DFT results

Zn2Rh4TiGe (P4/mmm) (+2% biaxial strain in the (001) plane) was studied in PET-MAD-S 1.6 (machine-learned potential), where its volume equals 14.0 Å³ per atom.